compound  space group  method  result
Sc4SnCSb  #63  r2SCAN  imaginary part of the dielectric constant due to interband transitions at 3 eV 12; imaginary part of the dielectric constant due to interband transitions at 5 eV 8.5
intermetallic La3Co2Al3  #12  r2SCAN  imaginary part of the dielectric constant due to interband transitions at 0.5 eV 55; imaginary part of the dielectric constant due to interband transitions at 0.75 eV 47; imaginary part of the dielectric constant due to interband transitions at 1 eV 38; imaginary part of the dielectric constant due to interband transitions at 1.25 eV 31; imaginary part of the dielectric constant due to interband transitions at 1.5 eV 24; imaginary part of the dielectric constant due to interband transitions at 2 eV 23